{"compound": "FeNi2Zn", "space_group": "I4/mmm", "method": "DFT-r2SCAN", "energy of formation [eV/atom]": -0.17}
{"compound": "N₃OY₄", "space_group": "P4/mmm", "method": "DFT-r2SCAN", "volume [Å³/atom]": 14.4}
{"compound": "KLiSn2O2F6", "space_group": "Pnma", "method": "DFT-r2SCAN", "hole self-trapping energy [eV]": 1.53, "depth of the self-trapped hole's level [eV]": 3.52}
{"compound": "Na4ZnTeO6", "space_group": "C2/m", "method": "DFT-HSE06", "volume [Å³/atom]": 11.9}